According to optB88-vdW, a Na substitutional on Ca in Ca2Rh3CuSb4 (C222) (on 1 of 6 sublattice sites) has a density of states within about 0.4 eV of the Fermi energy of 0.563 states/eV per atom. According to DFT (PBEsol), BaMnAlIn2 (P4/mmm) (remark: doubtful: the cell and its end members may not have kept one structure) has an E_mix (ref. BaMnAl3 and BaMnIn3, both Pm-3m) of 24.46 meV atom⁻¹. At the DFT-LDA level, the (10-10) surface of Ti3Ni3GeSi2 (P-62m) (10.5 Å film) (remark: doubtful: it includes the strain energy of another functional's geometry) shows a specific surface energy of 3.0 J/m². According to HSE06 hybrid DFT, ordered BaW0.5Mo0.5O4 (I-4) has a computed widest DOS gap near the Fermi level EF of 5.849 eV and a computed HOMO-LUMO gap of 5.849 eV.